DFT results

Task: estimate the HSE result for Cl incorporated on the O sublattice paired with C incorporated on the O sublattice in baddeleyite (ZrO2) (charge -2, spin 1/2, on the O site with 4 Zr at a mean 2.21 Å and the O site with 3 Zr at a mean 2.09 Å, about C1 symmetry, nucleus: Zr with 6 O at 2.11 to 2.28 Å and 1 Cl at 2.41 Å, with the most spin) (remark: hardly checked against measurements for such a metal; much of the isotropic part may be the PAW potential's error; the isotropic part is numerically unsure by about 3 MHz; the orbital term is left out, and may be large; the isotropic part lacks core polarization).
Answer: zirconium-91 principal hyperfine coupling (smallest in magnitude) 39.1 MHz, ⁹¹Zr principal hyperfine coupling constant of intermediate magnitude 59.7 MHz and ⁹¹Zr principal hyperfine coupling constant of largest magnitude 80.1 MHz